Simulation summary

## SrMg2Sb1.476As0.524 (space group P-3m1), random alloy
HSE06 results
calculated band gap: 1.58 eV

## GaAl3As4 (space group P-43m), Fe(Ga) center
r2SCAN with HSE06 band edges results
transition level above valence band (0/-1): 1.04 eV
transition level below conduction band (0/-1): 0.85 eV

## MgZnSe2 (space group P-4m2), Zn(Se) center
HSE06 results
remark: further charges may be stable
transition level above valence band (+4/+2): 0.33 eV
transition level below conduction band (+4/+2): 2.61 eV
transition level above valence band (+2/+1): 1.65 eV
transition level below conduction band (+2/+1): 1.29 eV
transition level above valence band (+1/0): 1.90 eV
transition level below conduction band (+1/0): 1.04 eV

## Ca2ZnSi2O7 (space group P-421m), neutral Zn vacancy, Zn-rich
r2SCAN results
change of net moment: 0.0 μB

## kyawthuite (bismuth antimonate), (11-1) face, top layer O, then Bi and O, from the bulk band edges
r2SCAN results
electron affinity: 3.19 eV

## LaAlH6 (space group R-3m), (01-12) surface, ending in H over 2 H
r2SCAN results
outer atoms move out from slab middle (H): -0.07 Å

## C7H6NNaO3S2 (space group P212121)
r2SCAN+rVV10 results
exfoliation energy: 12.5 meV/Å²
exfoliation energy: 11 meV/atom
layer ionisation energy: 5.18 eV
layer electron affinity: 2.48 eV

## CaSn(AsO4)2 (space group C2/m), (11-2) face, top layer O, then O
r2SCAN results
filled surface states above valence top: 0.36 eV
tensile surface stress averaged over directions: 1.5 N/m